Task: estimate the r2SCAN+rVV10 result for Si(NCO)4 adsorbed on a full inhibitor layer of aniline (bound by aniline → C6H6N* + ½ H2; 5.4 per nm²) on clean (111) facet of Cu (1.48 nm² surface unit cell).
Answer: closest Si···H contact, Si of the molecule to H of an inhibitor 2.93 angstrom, height of the precursor Si atom above the topmost heavy atom of the undisturbed layer 3.7 angstrom and adsorbate net charge from Bader analysis -0.02 e

Q: What does r2SCAN+rVV10 give for tris(dimethylamino)silane adsorbed on a full inhibitor layer of butanethiol (bound by BuSH → C4H9S* + ½ H2; 5.7 per nm²) on bare Ru(0001) (1.57 nm² cell)?
A: The closest Si···H contact, Si of the molecule to H of an inhibitor is 3.08 angstrom, the height of the precursor Si atom above the topmost heavy atom of the undisturbed layer is 3.4 angstrom and the adsorbate net charge from Bader analysis is 0.01 e.